First-principles data

## GaP, Cd(Ga)-O(P) complex, charge -1, spin 1/2, about C3v symmetry, nucleus: Cd with 1 O at 2.43 Å and 3 P at 2.52 Å, part of the defect, 3.49 Å from the atom with the most spin
DD-PBE0 on HSE06 geometries results
remark: this charge is never the stable one; probably depends on the cell's size; rough, as it's sensitive to the k-mesh; the isotropic part lacks core polarization
¹¹¹Cd isotropic hyperfine coupling constant: -215 MHz
anisotropic ¹¹¹Cd hyperfine coupling constant b (A∥ = a + 2b): -14.9 MHz